Calculated properties

Ge5Te4Se (I4/mmm) was studied in r²SCAN+rVV10, where its volume equals 25.4 Å^3/atom.

LiRu2B2 (P4/mbm) was studied in r2SCAN meta-GGA, where its shear modulus μ equals 141 GPa and its modulus of elasticity equals 356 GPa.

The (11-20) surface of wurtzite GaN (P63mc) was studied in r²SCAN+rVV10, where its specific surface energy equals 2.19 J/m^2.

Mg2CdZnO4 (I-42m) was studied in r2SCAN meta-GGA, where its E_f equals -2.11 eV per atom.